* hexagonal WN (P$\bar{6}$m2, no. 187): rSCAN density of states within about 0.2 eV of the Fermi level 0.497 states/eV per atom, mean Fermi velocity 7.271 10⁵ m/s
* BaCaYSbO$_6$ (F$\bar{4}$3m, no. 216): LDA (remark: doubtful: it includes the strain energy of another functional's geometry) energy of formation -3.0 eV per atom
* NbV$_2$O$_6$ (P$\bar{3}$m1, no. 164), fixed NbZr$_2$O$_6$ cell: r²SCAN+D3(BJ)-ATM spin polarisation near the Fermi level 100 %, largest spin moment on one atom 1.350 μB
* L10 AuAg (P4/mmm), +0.5% biaxial strain in the (100) plane: SevenNet-l3i5 (machine-learned potential) volume 18 Å³ per atom